DFT results

crystal  case  theory  remark  thermochemical threshold energy at 0 K [eV]
gas-phase ion-pair formation e⁻ + HfCl(NMe2)2 → Hf(NMe2)2⁺ + Cl⁻ + e⁻  -  PBE0-D3(BJ)//ωB97X-D3(BJ)  not checked against measurements  7.40
the gas-phase dissociative electron attachment e⁻ + 1-C6H12 → CH3CH2CH2CHCHCH2⁻ + H  parent molecule: 1-hexene  B2GP-PLYP-D3(BJ)//ωB97X-D3(BJ)  not checked against measurements  2.99
gas-phase dissociative ionization e⁻ + TiCpH2 → TiCpH + H⁺ + 2 e⁻  -  CCSD(T)//ωB97X-D3(BJ)  not checked against measurements  16.13
process e⁻ + Sn(NH$_2$)$_4$ → Sn(NH$_2$)$_3$ + NH$_2$⁻ (dissociative attachment, gas phase)  -  r2SCAN-D4//ωB97X-D3(BJ)  not checked against measurements  2.25